According to PBEsol, TaTi6 (I4/mmm) has a bulk modulus B of 121 GPa.
According to PBEsol, La2Ni3MnGe4 (P-4m2) has a bulk modulus B of 115 GPa.
According to PET-MAD-S 1.6 (machine-learned potential), Cu2HgGeSe3Te (Cm) has a bulk modulus B of 56 GPa.
At the r2SCAN level, Au2Pt7 (P-31m) (keeping the Ru2Pt7 lattice) shows a bulk modulus B of 326 GPa.
According to PBEsol, Au6PbBi (Pmm2) has a bulk modulus B of 102 GPa.
At the PBEsol level, ScCu2O4 (I41/a) shows a bulk modulus B of 185 GPa.
According to r2SCAN+rVV10, La3Se4 (R-3m) has a bulk modulus B of 33 GPa.
According to SevenNet-l3i5 (machine-learned potential), CuZrF6 (P21/c) has a bulk modulus B of 20 GPa.